Simulation summary

According to PBEsol on r2SCAN+rVV10 geometries, an unsupported 8-cation-layer (011) slab cleaved from ferroelectric o-ZrO₂ (Pca21) (polar axis c, at +3% biaxial strain, with 1 × (OH⁻ added on the positive face and H⁺ added on the negative face) per 40 Å² cell) (remark: not checked against measurements; includes the effect of the field from its faces' net charge; rough, as the bare film leaves this phase) has an energy change from the bare film (per pair of charges put on the faces, taking up H2O, negative if favorable) of -0.593 eV. At the r2SCAN+rVV10 level, an isolated slab with 8 metal-atom layers built from bulk P42/nmc Hf₀.₅Zr₀.₅O₂ in the (100) orientation (indexed on a 3.6 × 3.6 × 5.2 Å cell, Hf and Zr in alternate planes, with 1 × (O replaced by 2 F) on each face per 37 Å² cell) (remark: not checked against measurements; it may have no barrier to the lower form; rough, as the bare film leaves this phase; only metastable) shows an energy change from the bare film (per O replaced by 2 F, taking up HF and giving off H2O, negative if favorable) of -2.553 eV. According to r2SCAN+rVV10, an isolated slab with 8 metal-atom layers built from bulk P42/nmc HfO₂ in the (100) orientation (indexed on a 3.6 × 3.6 × 5.2 Å cell, with 2 H2O taken up on each face per 37 Å² cell) (remark: this method missed its lab check; rough, as the bare film leaves this phase) has an energy change from the bare film (per H2O taken up, negative if favorable) of -1.563 eV. At the LDA on r2SCAN+rVV10 geometries level, a (0001) slab in vacuum with 3 cation layers cleaved from bulk wurtzite GaN (space group P6_3mc) (2×2 cell, with 3 × (OH⁻ added on the positive face and H⁺ added on the negative face) per 35 Å² cell) (remark: not checked against measurements; rough, as the bare film leaves this phase) shows an energy change from the bare film (per pair of charges put on the faces, taking up H2O, negative if favorable) of -2.562 eV.